Calculated properties

MgRuIn2(110) [Cmcm], thickness t = 9.7 Å
functional: HSE06
remark: doubtful: it includes the strain energy of another functional's geometry
surface energy: 1.32 J/m2

CaV2O6(001) [C2/c], thickness t = 8.3 Å
functional: CHGNet 0.3.0 (machine-learned potential)
surface energy: 0.42 J/m2

IrCo3Ni2(11-20) [P3m1], thickness t = 5.1 Å
functional: GGA-PBEsol
surface energy: 2.84 J/m2

Ag2SnTiS4(110) [Pmn2_1], thickness t = 10.5 Å
functional: GGA-PBEsol
surface energy: 0.14 J/m2

TiMo6 [Fmmm], (100) surface, 7.8 Å film
functional: HSE06
remark: doubtful: it includes the strain energy of another functional's geometry
surface energy: 3.42 J/m2

CaNi4Sn6(100) [I-42m], thickness t = 10.1 Å
functional: MACE-MPA-0 (machine-learned potential)
surface energy: 0.84 J/m2

Cu2HgSiS3Se(010) [Cm], thickness t = 15.5 Å
functional: r²SCAN
surface energy: 0.49 J/m2

Hf2CSe(11-20) [R3m], thickness t = 5.1 Å
functional: r²SCAN
surface energy: 2.10 J/m2

NbNi2(10-10) [P6_3/mmc], thickness t = 12.3 Å
functional: BEEF-vdW
remark: doubtful: it includes the strain energy of another functional's geometry
surface energy: 2.37 J/m2

NaBC(11-20) [P6_3/mmc], thickness t = 7.0 Å
functional: r²SCAN
surface energy: 1.47 J/m2

BaVF6 [R-3], (11-20) surface, 7.4 Å film
functional: WC
remark: doubtful: it includes the strain energy of another functional's geometry
surface energy: 0.19 J/m2

BaPdInGa(11-20) [R3m], thickness t = 8.9 Å
functional: optB88-vdW
remark: doubtful: it includes the strain energy of another functional's geometry
surface energy: 0.77 J/m2

ordered CoGa0.75Al0.25(110) [P4/mmm], thickness t = 10.0 Å
functional: r²SCAN
surface energy: 1.82 J/m2

Ti4Ru(11-20) [R-3m], thickness t = 6.6 Å
functional: GGA-PBEsol
surface energy: 2.27 J/m2

TaMnPt2(100) [I4/mmm], thickness t = 5.8 Å
functional: PET-OMat-S (machine-learned potential)
surface energy: 2.22 J/m2

Mg2CdS2Se [Cmc21], (010) surface, 10.7 Å film
functional: MS0
remark: doubtful: it includes the strain energy of another functional's geometry
surface energy: 0.51 J/m2

Nb2CuAl3(10-10) [P6_3/mmc], thickness t = 13.3 Å
functional: HSE06
remark: doubtful: it includes the strain energy of another functional's geometry
surface energy: 2.31 J/m2

Cd3Hg2S2Te3 [R3m], (11-20) surface, 6.6 Å film
functional: r²SCAN
surface energy: 0.24 J/m2

Zr3Fe2Rh [P4/mmm], (110) surface, 9.0 Å film
functional: SevenNet-l3i5 (machine-learned potential)
surface energy: 1.48 J/m2

CsTeSe3(001) [P2_1/c], thickness t = 6.5 Å
functional: r²SCAN+D3(BJ)
surface energy: 0.27 J/m2

Ti5TaN6(010) [C2/m], thickness t = 9.0 Å
functional: r²SCAN
surface energy: 2.70 J/m2

ordered Ga0.6Al0.4P0.8Sb0.2(010) [Cm], thickness t = 3.9 Å
functional: r²SCAN
surface energy: 0.65 J/m2

Sr2CdAs2 [Cmc21], (100) surface, 6.6 Å film
functional: HSE06
surface energy: 0.89 J/m2

Co3Cu(110) [P4/mmm], thickness t = 8.7 Å
functional: MEAM (force field)
surface energy: 1.95 J/m2